DFT results

CaPbCl₄ (space group P4/mmm, tetragonal) by rSCAN => volume per atom 26.5 Å^3/atom
Zr₄CuAg (space group P4/mmm, tetragonal) by DFT-PBEsol => bulk modulus B0 115 GPa
YAuNiGe₂ (space group I4̄m2, tetragonal) by DFT (r2SCAN) => ΔEf -0.56 eV/atom
Pt₂Pd₂Te₆SeS (space group Cm, monoclinic) by rVV10 => volume per atom 24.6 Å^3/atom
C₂H₆Zn (space group P2₁/c, monoclinic), at 1 GPa by PET-OMat-S+D3(BJ) (machine-learned potential) => volume per atom 8.8 Å^3/atom
Pd₂InGa (space group Fm3̄m, cubic) by SevenNet-0 (machine-learned potential) (remark: without LO-TO splitting) => ω_max(Γ) 136 1/cm
Ni₇Hg (space group Fm3̄m, cubic) by OFR2 => ΔEf 0.17 eV/atom
W5Mo4 (space group I4/mmm), -2% biaxial strain in the (100) plane by PET-OMAD-S (machine-learned potential) => ΔE vs. the undeformed cell 18.16 meV/atom, mean biaxial stress (tension positive) -9.641 GPa
Pb2TiSnO6 (space group P4mm) by PBEsol+U => theoretical band gap Eg 2.03 eV
SrCaO₂ (space group I4₁/amd, tetragonal), +3% uniaxial strain along [110] by hybrid DFT (HSE06) => theoretical band gap Eg 4.93 eV
AlIn3N4 (space group P-43m) by N12 (remark: doubtful: the k-mesh, or the interpolation on it, may be too coarse) => ⟨ε∞⟩ 8.273
Sn₃C₂Si₃ (space group P3m1, trigonal) by DFT (r2SCAN) => minimum optical phonon frequency ω_min at the Γ point (imaginary modes negative) -28.39 1/cm
Sr₃AlO (space group Pm3̄m, cubic) by DFT (r2SCAN) => bulk modulus B0 43 GPa
Pd₃SeS₅ (space group R3, rhombohedral) by SCAN+rVV10 => volume per atom 18.1 Å^3/atom
PoO₂ (space group Fm3̄m, cubic), +3% biaxial strain in the (001) plane by DFT (r2SCAN) => minimum optical phonon frequency ω_min at the Γ point (imaginary modes negative) -108.4 1/cm
GaAlBP3 (space group P3m1) by DFT-PBEsol => average electron effective mass 0.39 m₀